Within r²SCAN, the (100) surface of Ga2AlPAs2 (I-4m2) (5.9 Å film) is found to have an electron affinity of 5.0 eV.